Computed values

Ga1 Pt1 Zn2 [#194] was studied in BLYP, where its ΔHf equals -0.38 eV per atom.
Within GGA-PBEsol, As4 Cd1 W1 Zn2 [#121] is found to have a V/N of 23.5 Å³ per atom.
Within HSE, As3 B1 Ga2 In1 P1 [#8] is found to have a calculated min. direct gap of 0.673 eV.
Within GW (G0W0 from HSE06), S4 Sn1 Ti1 [#82] is found to have a calculated min. direct gap of 2.967 eV.
Within r²SCAN+D3(BJ), ordered Al0.25In0.75Te2 [#8] is found to have a ΔHf of -0.28 eV per atom.
Within MACE-MPA-0 (machine-learned potential), RbCaIrH6 [F-43m] is found to have a longitudinal wave speed cL in a polycrystal of 3.690 km s⁻¹, a transverse elastic wave velocity in the polycrystal of 1.875 km s⁻¹ and a Debye temperature from elastic wave velocities of 265.8 K.
Cu2 Ni1 O4 Si1 [#10] was studied in GGA-PBEsol, where its V/N equals 9.9 Å³ per atom.
Within PET-OMat-S (machine-learned potential), B19 WIr (ε_biax = -1.5% in the (100) plane) (remark: without LO-TO splitting) is found to have a maximum zone-center phonon frequency (no LO-TO splitting) of 193 cm-1.
Pt2 Ta1 [#71] was studied in r²SCAN, where its a-axis lattice constant equals 2.836 Å, its b lattice parameter equals 3.915 Å, its unit-cell edge length c equals 8.536 Å, its mass per unit volume equals 20.01 g/cm3, its mean NN distance equals 2.791 Å and its minimum first-shell distance around Pt equals 2.791 Å.
Within HSE06+D3, Bi2Br4ICl [Cm] is found to have a V/N of 38.1 Å³ per atom.
Within GGA-PBEsol, ordered LiTa0.5Nb0.5O3 [#38] (+1% (001) biaxial strain, out-of-plane dimension fixed) is found to have a strain energy of 1.751 meV atom⁻¹ and a mean in-plane stress σ∥ (positive = tensile) of 1.973 GPa.
Bi1 Ca2 I1 O6 [#146] was studied in HSE (remark: without LO-TO splitting), where its maximum zone-center phonon frequency (no LO-TO splitting) equals 708 cm-1.
Al1 Cr1 Cu2 O4 [#12] was studied in PBEsol+SOC, where its net spin moment equals 0.00 μB/atom.
Cu3 In4 Ti1 [#123] was studied in HSE (remark: without LO-TO splitting), where its maximum zone-center phonon frequency (no LO-TO splitting) equals 234 cm-1.
K2NaAuO [P4/mmm] was studied in SOGGA11 (remark: doubtful), where its one-third of the trace of the high-frequency dielectric tensor equals 5.369 and its direction-averaged n(0) equals 2.317.
Al1 B1 N2 [#8] (at 4.5 GPa) was studied in rev-vdW-DF2, where its V/N equals 8.9 Å³ per atom.
Within GGA-PBEsol, Mo1 N1 V1 [#74] is found to have a λe-ph of 0.419 and an electronic mean free path at T = 300 K of 4.765 nm.
Within SevenNet-l3i5 (machine-learned potential), CsAcF4 [P4/mmm] (+1% uniaxial strain along [001]) is found to have a strain energy of 0.394 meV atom⁻¹ and a longitudinal stress in uniaxial tension (+) or compression (−) of 0.583 GPa.
Al1 Cu1 Ni2 [#139] (+1% (001) biaxial strain, out-of-plane dimension fixed) was studied in HSE (remark: without LO-TO splitting), where its maximum zone-center phonon frequency (no LO-TO splitting) equals 305 cm-1.
Within r²SCAN, LuCuSn [P63mc] is found to have a room-temperature resistivity of 18.4 μΩ·cm.
ordered Ga0.25Al0.75As0.25Sb0.75 [#156] was studied in r²SCAN, where its a-axis lattice constant equals 4.271 Å, its unit-cell edge length c equals 14.08 Å, its mass per unit volume equals 4.411 g/cm3 and its mean NN distance equals 2.592 Å.
Ag2 Ge1 Mo1 N4 [#82] was studied in DD-r²SCANH, where its calculated energy band gap equals 1.73 eV.
Within rVV10, NbWS3Te [P3m1] is found to have a ΔHf of -0.78 eV per atom.
Within SevenNet-0 (machine-learned potential), TiPd3Si8 [Pm-3m] is found to have a V/N of 16.8 Å³ per atom.
Ag2 Ge1 Hg1 S2 Se2 [#42] was studied in PET-OMAD-S (machine-learned potential), where its Hill shear modulus equals 14.27 GPa, its VRH-averaged elastic modulus E equals 39.51 GPa, its Poisson's ratio νH in the Hill approximation equals 0.384, its longitudinal wave speed cL in a polycrystal equals 3.519 km s⁻¹, its transverse elastic wave velocity in the polycrystal equals 1.526 km s⁻¹ and its Debye temperature from elastic wave velocities equals 177.7 K.
Bi1 K2 Na1 [#194] was studied in HSE, where its a-axis lattice constant equals 5.726 Å, its unit-cell edge length c equals 11.22 Å, its mass per unit volume equals 3.231 g/cm3, its mean NN distance equals 3.496 Å, its minimum first-shell distance around K equals 3.685 Å and its maximum distance from K to its first-shell neighbors equals 3.827 Å.
ZnTiTa [P4/nmm] was studied in GGA-PBEsol, where its basal-plane ρλ equals 8.825 10⁻¹⁶ Ω m², its ρ0 × λ (∥ c) equals 20.95 10⁻¹⁶ Ω m², its Poisson's ratio νH in the Hill approximation equals 0.327, its longitudinal wave speed cL in a polycrystal equals 4.509 km s⁻¹, its transverse elastic wave velocity in the polycrystal equals 2.288 km s⁻¹ and its Debye temperature from elastic wave velocities equals 302.4 K.
Within PET-OMAD-S (machine-learned potential), B4 Nb1 [#194] is found to have a V/N of 8.6 Å³ per atom.
Within HSE, PdZn3N [Pm-3m] is found to have an incompressibility of 118 GPa.
Within HSE, Ag5 F1 H4 [#12] is found to have a DOS near EF (about ±0.2 eV) of 0.079 states/eV per atom.
Bi2 Ca1 Mg2 [#164] (ε_biax = +0.75% in the (0001) plane) was studied in SCAN0, where its calculated min. direct gap equals 1.609 eV.
Sr2Ga2Al2TeS7 [Cm] (+1.2% uniaxial strain along [100]) was studied in HSE, where its calculated min. direct gap equals 3.793 eV.